Calculated properties

crystal	symmetry	case	method	theoretical lowest direct bandgap [eV]
monoclinic GaIn2N4Sc	Cm	+1% biaxial strain in the (100) plane	GGA-PBEsol	1.410